Calculated properties

With ωB97X-D3(BJ), we obtain for the gas-phase protolysis TaH3Cp2 + HBr → TaH2Cp2Br + H2 a first reactant's reacting Ta–H bond length of 1.77 Å, a Ta–H Mayer bond order in the first reactant (reacting bond) of 0.92, a q_Hirshfeld(Ta) in the first reactant of 0.25 e, a H–Br interatomic distance for the bond undergoing reaction in the second reactant of 1.42 Å and a Mayer bond order of the reacting H-Br bond in the second reactant of 0.99.

Calculations on the gas-phase abstraction TaH3Cp2 + O → TaH2Cp2 + OH with ωB97X-D3(BJ) yield a first reactant's reacting Ta–H bond length of 1.77 Å, a Ta–H Mayer bond order in the first reactant (reacting bond) of 0.92 and a q_Hirshfeld(Ta) in the first reactant of 0.25 e.